Simulation summary

Formula & Space group & System & Functional & Remark & ⁶⁷Zn Fermi contact parameter a [MHz] & ⁶⁷Zn anisotropic hyperfine constant b (A∥ = a + 2b) [MHz] \\
\hline
wurtzite ZnO & P6$_3$mc & point defect Bi$_{\mathrm{Zn}}$, charge +2, spin 1/2, about C3v symmetry, nucleus: Zn with 4 O at 1.92 to 2.05 Å, 2.05 Å from the atom with the most spin, mean of 6 alike & hybrid DFT (HSE06) & the isotropic part lacks core polarization & -2.86 & 0.34 \\